Within PBE, iron incorporated on the molybdenum sublattice (Fe_Mo) (next to 3 S, 2 Se and 1 Te) in a sheet of ordered MoSSe₀.₅Te₀.₅ (dopant: Fe, 8.33%) (remark: doubtful) is found to have an ionization potential of 4.2 eV.
Within PBEsol, a nanosheet of ordered Sb₂Se₀.₅S₀.₅Te₂ (remark: doubtful) is found to have an ionization potential of 5.6 eV.
Within PBE, ordered Cd₀.₅Zn₀.₅Se(112̄0) (P3m1, No. 156) (t_film = 6.2 Å) is found to have an ionization potential of 5.8 eV.
Within HSE06@PBE, cadmium telluride(110) (t_film = 9.2 Å) is found to have an ionization potential of 5.7 eV. In experiments on the (110) surface of CdTe (F-43m), the ionisation energy is 5.79 eV (single crystal, (110) face, 1x1 surface).
Within PBE, Si₂CN₄(100) (Aea2, No. 41) (t_film = 5.5 Å) is found to have an ionization potential of 6.2 eV.
A nanosheet of MoSSe (Cm, No. 8) (5 ML) was studied in r2SCAN+rVV10 (remark: doubtful), where its ionization potential equals 5.4 eV.
Within rVV10, In₂GaP₃(010) (Imm2, No. 44) (t_film = 18.2 Å) is found to have an ionization potential of 5.2 eV.
A (112̄0)-oriented slab of ordered Mg₀.₅Zn₀.₅Se (thickness of about 8 Å, with substitution of the outermost Se by Te) was studied in optB88-vdW, where its ionization potential equals 6.1 eV.
ordered PbS₀.₇₅Se₀.₂₅(112̄0) (R3̄m, No. 166) (t_film = 6.4 Å) was studied in PBE, where its ionization potential equals 4.3 eV.
ordered In₀.₅Al₀.₅P(100) (P4̄m2, No. 115) (t_film = 6.0 Å) was studied in r2SCAN, where its ionization potential equals 5.5 eV.
ferroelectric orthorhombic hafnium oxide(100) (t_film = 5.3 Å) was studied in r2SCAN, where its ionization potential equals 7.6 eV.
Within PBE+D3, zinc-blende tin carbide(110) (F4̄3m, No. 216) (7.1 Å thick hydrogen-passivated film) is found to have an ionization potential of 4.6 eV.
A nanosheet of CdI2-type hafnium disulfide (4 ML) was studied in optB88-vdW, where its ionization potential equals 6.7 eV.
ordered PbTe₀.₅S₀.₅(112̄0) (R3̄m, No. 166) (t_film = 4.4 Å) was studied in PBE, where its ionization potential equals 4.8 eV.
Within PBE0@PBE, ordered Ge₀.₅Si₀.₅O₂(100) (Pmn2₁, No. 31) (t_film = 6.9 Å) is found to have an ionization potential of 8.6 eV.
Within PBEsol+D3(BJ), the (100) surface of SnO2 (I4/m) (10.7 Å film) is found to have an ionization potential of 7.2 eV. In the lab, SnO2 (P42/mnm) shows an ionisation energy of 8.6 eV.